{"compound": "amorphous SiO₂ with 4.1 OH/nm²", "system": "reaction [C4H7O2]* + Mo(CO)6 → [C4H7O2]Mo(CO)5* + CO at a full inhibitor layer of butanoic acid (bound by nPrCOOH + OH* → C4H7O2* + H2O; 3.4 per nm²), less one molecule per cell,, at a gas pressure of 10 Pa, in a 1.45 nm² simulation cell", "method": "transition-state theory on optB88-vdW//r²SCAN+rVV10", "remark": "not checked against measurements; a higher saddle may lie on the way; an unconfirmed saddle; one patch of a glass that a learned potential made; the slab has a lower form; with estimated vibrations", "log10 of the net rate per site in s⁻¹, ignoring competing reactions (150 °C)": -4.1, "log10 of the net rate per site in s⁻¹, ignoring competing reactions (250 °C)": -3.3, "log10 of the net rate per site in s⁻¹, ignoring competing reactions (350 °C)": -2.6}
{"compound": "amorphous Al2O3 with 7.2 OH per nm²", "system": "reaction O-H* + WCl5 → O-WCl4* + HCl at a full inhibitor layer of bis(dimethylamino)dimethylsilane (bound by SiMe2(NMe2)2 + H* → SiC4H12N* + C2H7N; 1.8 per nm²), 1.11 nm² cell, gas at 10 Pa", "method": "transition-state theory on rev-vdW-DF2//r²SCAN+rVV10", "remark": "not checked against measurements; from a constrained structure, not a true saddle; one patch of a glass that a learned potential made; the slab has a lower form; the top may be a constrained point on the way into the layer; with estimated vibrations", "log10 of the net rate per site in s⁻¹, ignoring competing reactions (250 °C)": -0.2, "log10 of the net rate per site in s⁻¹, ignoring competing reactions (400 °C)": -0.4, "log10 of the net rate per site in s⁻¹, ignoring competing reactions (550 °C)": -0.4}
{"compound": "amorphous InGaZnO₄ with 6.9 OH/nm²", "system": "reaction O-H* + HfCl4 → O-HfCl3* + HCl at a full inhibitor layer of aniline (bound by aniline + OH* → C6H6N* + H2O; 4.3 per nm²), at a gas pressure of 10 Pa, in a 1.16 nm² simulation cell", "method": "transition-state theory on rev-vdW-DF2//r²SCAN+rVV10", "remark": "not checked against measurements; from a constrained structure, not a true saddle; one patch of a glass that a learned potential made; the slab has a lower form; the top may be a constrained point on the way into the layer; with estimated vibrations", "log10 of the net rate per site in s⁻¹, ignoring competing reactions (150 °C)": -15.4, "log10 of the net rate per site in s⁻¹, ignoring competing reactions (250 °C)": -12.8, "log10 of the net rate per site in s⁻¹, ignoring competing reactions (350 °C)": -11.1}
{"compound": "clean Ru(0001) surface", "system": "reaction Ru(tmm)(CO)3 → Ru(tmm)(CO)2* + CO* (Ru(tmm)(CO)3 = tricarbonyl(trimethylenemethane)ruthenium) at a full inhibitor layer of butylamine (bound by BuNH2 → C4H10N* + ½ H2; 2.5 per nm²), less one molecule per cell,, at a gas pressure of 10 Pa, in a 1.57 nm² simulation cell", "method": "transition-state theory on optB88-vdW//r²SCAN+rVV10", "remark": "not checked against measurements; the product can fall back, so it assumes a further step that takes 1 s; with estimated vibrations", "log10 of the net rate per site in s⁻¹, ignoring competing reactions (150 °C)": 2.4, "log10 of the net rate per site in s⁻¹, ignoring competing reactions (250 °C)": 1.9, "log10 of the net rate per site in s⁻¹, ignoring competing reactions (350 °C)": 1.6}
{"compound": "NH₂/NH-terminated amorphous Si₃N₄ (4.3 NH₂/nm², 4.3 NH/nm²)", "system": "reaction C2H2N3* + H2 → triazole + H* at a full inhibitor layer of 1,2,4-triazole (bound by triazole + NH2* → C2H2N3* + NH3; 3.4 per nm²), at a gas pressure of 10 Pa, in a 1.16 nm² simulation cell", "method": "transition-state theory on rev-vdW-DF2//r²SCAN+rVV10", "remark": "r2SCAN+rVV10 missed its lab check on layers' densities and losses; its edge-sharing tetrahedra may be unusually reactive; one patch of a glass that a learned potential made; the loss may only thin the layer; the slab has a lower form", "log10 of the net rate per site in s⁻¹, ignoring competing reactions (150 °C)": -28.2, "log10 of the net rate per site in s⁻¹, ignoring competing reactions (250 °C)": -22.0, "log10 of the net rate per site in s⁻¹, ignoring competing reactions (350 °C)": -17.7, "log10 of the net rate per site in s⁻¹, ignoring competing reactions (450 °C)": -14.6}
{"compound": "amorphous TiO₂ with 4.1 OH/nm²", "system": "reaction Ru(tmm)(CO)3 → Ru(tmm)(CO)2* + CO (Ru(tmm)(CO)3 = tricarbonyl(trimethylenemethane)ruthenium) at a full inhibitor layer of butylphosphonic acid (bound by BuPO3H2 + OH* → PC4H10O3* + H2O; 3.4 per nm²), less one molecule per cell,, at a gas pressure of 10 Pa, in a 1.46 nm² simulation cell", "method": "transition-state theory on HSE06-D3(BJ)//r²SCAN+rVV10", "remark": "not checked against measurements; a lower path may exist; no saddle was found; one patch of a glass that a learned potential made; the products lie above the transition state; the reference layer relaxed to a lower form; with estimated vibrations", "log10 of the net rate per site in s⁻¹, ignoring competing reactions (150 °C)": -24.8, "log10 of the net rate per site in s⁻¹, ignoring competing reactions (250 °C)": -20.1, "log10 of the net rate per site in s⁻¹, ignoring competing reactions (350 °C)": -17.0}
{"compound": "clean (100)-oriented TiN surface", "system": "reaction RuO4 → RuO3* + O* at a full inhibitor layer of trimethoxy(propyl)silane (bound by Si(nPr)(OMe)3 → SiC5H13O2* + CH3O*; 1.7 per nm²), less one molecule per cell,, at a gas pressure of 10 Pa, in a 1.78 nm² simulation cell", "method": "transition-state theory on r²SCAN+rVV10", "remark": "not checked against measurements; from a constrained structure, not a true saddle; its electronic state is in doubt; other bonds change too; with estimated vibrations", "log10 of the net rate per site in s⁻¹, ignoring competing reactions (150 °C)": 4.3, "log10 of the net rate per site in s⁻¹, ignoring competing reactions (250 °C)": 4.3, "log10 of the net rate per site in s⁻¹, ignoring competing reactions (350 °C)": 4.2}
{"compound": "amorphous HfO₂ with 6.7 OH/nm²", "system": "reaction InMe3 → InMe2* + Me* (InMe3 = trimethylindium), at a gas pressure of 10 Pa, in a 1.19 nm² simulation cell", "method": "transition-state theory on rev-vdW-DF2//r²SCAN+rVV10", "remark": "this method missed its lab check on sticking probabilities; one patch of a glass that a learned potential made; the product can fall back, so it assumes a further step that takes 1 s; the saddle may be that of another motion; with estimated vibrations", "log10 of the net rate per site in s⁻¹, ignoring competing reactions (150 °C)": -6.8, "log10 of the net rate per site in s⁻¹, ignoring competing reactions (250 °C)": -8.3, "log10 of the net rate per site in s⁻¹, ignoring competing reactions (350 °C)": -9.4, "log10 of the net rate per site in s⁻¹, ignoring competing reactions (450 °C)": -10.1}
{"compound": "bare W(110)", "system": "reaction MoCl5 → MoCl4* + Cl* at a full inhibitor layer of 1-hexene (bound by BuCHCH2 → C6H11* + ½ H2; 3.4 per nm²), less one molecule per cell,, 1.48 nm² cell, gas at 10 Pa", "method": "transition-state theory on optB88-vdW//r²SCAN+rVV10", "remark": "not checked against measurements; an unconfirmed saddle; the inhibitors move aside, over an unknown barrier; the product can fall back, so it assumes a further step that takes 1 s; with estimated vibrations", "log10 of the net rate per site in s⁻¹, ignoring competing reactions (250 °C)": 1.5, "log10 of the net rate per site in s⁻¹, ignoring competing reactions (400 °C)": 1.3, "log10 of the net rate per site in s⁻¹, ignoring competing reactions (550 °C)": 0.9}
{"compound": "bare Mo(110)", "system": "reaction AlMe3 → C3H8Al* + H* (by C-H scission; AlMe3 = trimethylaluminium), 1.12 nm² cell, gas at 10 Pa", "method": "transition-state theory on rev-vdW-DF2//r²SCAN+rVV10", "remark": "this method missed its lab check on sticking probabilities; a lower path may exist; a lower, reacted state exists; with estimated vibrations", "log10 of the net rate per site in s⁻¹, ignoring competing reactions (150 °C)": 4.5, "log10 of the net rate per site in s⁻¹, ignoring competing reactions (250 °C)": 4.4, "log10 of the net rate per site in s⁻¹, ignoring competing reactions (350 °C)": 4.4, "log10 of the net rate per site in s⁻¹, ignoring competing reactions (450 °C)": 4.4}
{"compound": "bare Cu(110)", "system": "reaction Hf(NMe2)4 → Hf(NMe2)3* + NMe2* (Hf(NMe2)4 = tetrakis(dimethylamido)hafnium) at a full inhibitor layer of butanethiol (bound by BuSH → C4H9S* + ½ H2; 5.6 per nm²), 1.08 nm² cell, gas at 10 Pa", "method": "transition-state theory on r²SCAN+rVV10", "remark": "not checked against measurements; a surface atom is drawn up, over an unknown barrier; from a constrained structure, not a true saddle; the final products' energy is unknown; the inhibitors move aside, over an unknown barrier; with estimated vibrations", "log10 of the net rate per site in s⁻¹, ignoring competing reactions (150 °C)": -50.1, "log10 of the net rate per site in s⁻¹, ignoring competing reactions (250 °C)": -41.6, "log10 of the net rate per site in s⁻¹, ignoring competing reactions (350 °C)": -35.7}